Calculated properties

NbNi5 (space group F-43m), neutral Ni vacancy (6-fold site), 24-atom cell
functional: GGA-PBEsol
D(E) averaged from about 0.4 eV below to about 0.4 eV above E_F: 1.137 states/eV per atom

AgRh2Se4 (space group I4_1/amd), neutral Ag-on-Rh antisite, 28-atom cell
functional: GGA-PBEsol
D(E) averaged from about 0.4 eV below to about 0.4 eV above E_F: 0.538 states/eV per atom